Simulation summary

According to GGA-PBEsol, orthorhombic ZnTe (space group Pnma, no. 62) (remark: doubtful) has an isotropically averaged refractive index n(λ → ∞) of 2.760. In experiments on ZnTe (zincblende, F-43m), the refractive index is 2.7 (300 K).
According to r²SCAN, cubic Sn6SiO8 (space group F-43m, no. 216) (+1.12% shear strain between [110] and [001]) (remark: doubtful: the cells may differ in a second way, such as a distortion that only some of them made, so their differences needn't come from the stated change) has an isotropically averaged refractive index n(λ → ∞) of 2.221.
According to GGA-PBEsol, tetragonal KTaN2 (space group I-42d, no. 122) has an isotropically averaged refractive index n(λ → ∞) of 2.374 and a Δn (n_e − n_o) of 0.071.
At the r²SCAN level, monoclinic ordered AuGaS0.5Se1.5 (space group C2, no. 5) shows an isotropically averaged refractive index n(λ → ∞) of 2.811.
According to GGA-PBEsol, K2Mg2PAs (space group P4mm) has an isotropically averaged refractive index n(λ → ∞) of 2.559.
According to GGA-PBEsol, Na2RhO2F (space group P-3m1) has an isotropically averaged refractive index n(λ → ∞) of 2.220.
According to GGA-PBEsol, rhombohedral CaZn3O4 (space group R-3m, no. 166) has an isotropically averaged refractive index n(λ → ∞) of 2.236.
At the GGA-PBEsol level, orthorhombic La4Se3O4 (space group Amm2, no. 38) (-1.6% biaxial strain in the (010) plane) (remark: doubtful) shows an isotropically averaged refractive index n(λ → ∞) of 3.411.